Calculations on hydrogen interstitial (H_i) in low-density amorphous InGaZnO4, density 5.53 g/cc (q = -1, H–Zn = 1.65 Å, H–In = 1.85 Å, nearest O at 2.74 Å from H) with r2SCAN (remark: a learned potential made the glass; this method's wavenumbers just missed their lab check) yield a highest harmonic wavenumber of H of 1726 cm^-1 and a net Bader charge of H of -0.43 e.